Computed values

According to PBEsol, YOsH6 (R-3m) has a formation energy of -0.21 eV per atom. At the HSEsol level, In2Ga2PAs3 (R3m, rhombohedral) (pressure: 1 GPa) shows a theoretical smallest direct gap of 0.556 eV. According to r²SCAN, VMo (Fd-3m, cubic) has a density of states within about 0.2 eV of the Fermi level of 0.848 states/eV per atom and a mean Fermi velocity of 5.300 10⁵ m/s. According to HSE06, In4S2Te3Se (P1, triclinic) (under biaxial strain of +1% in the (010) plane) (remark: without LO-TO splitting) has a highest zone-center phonon frequency of 343 cm⁻¹.